First-principles data

Q: What does r2SCAN+rVV10 give for monoclinic Cd2P3Cl (C2/c)?
A: The calculated density is 4.41 g/cc, the formation energy with respect to competing phases is -9 meV per atom and the cohesive energy Ec is 2.93 eV per atom.